Computed values

amorphous-phase TiSi2O6, one He atom, at one cell's bottleneck, in a ring of 3 Ti, 3 Si and 6 O atoms, centred 2.26 Å from the nearest atom of the undisturbed glass, closest contact He to O 2.40 Å, at the transition state by r2SCAN+rVV10 (remark: a learned potential made the glass) => harmonic vibrational frequency of the guest's highest mode with the glass atoms frozen 410 cm⁻¹, 2nd highest harmonic frequency of the guest (host atoms fixed) 370 cm⁻¹